{"formula": "Hf8NbC6", "sg": "C2/m", "xc": "HSE03", "remark": "doubtful: it includes the strain energy of another functional's geometry", "energy of mixing from Hf3C2 and Nb3C2 in the R-3m structure [meV/atom]": 7.929}